DFT results

With PET-OMat-S (machine-learned potential), we obtain for Nb4SiBi2 (I4/mcm) a V/N of 20.3 Å³/atom.
Calculations on a (100)-oriented surface of orthorhombic AgInS2 (14.0 Å film) with HSE06 yield a mean nearest-neighbor separation of 2.450 Å, a distance between the top and bottom atomic planes of the slab of 12.53 Å and a shortest nearest-neighbor distance of 2.377 Å.
Calculations on Nb_Ta (next to 5 As, 3 P and 3 Ta) in Ta3MoAs4P4 (Cm) (1 in 9) with v2-sregTM yield a mean density of states in a window of roughly ±0.4 eV centred on E_F of 0.301 states/eV per atom.
With HSE06, we obtain for a (100)-oriented surface of Nb7Ru (I4/mmm) (6.9 Å film) a computed E_g of 0.00 eV.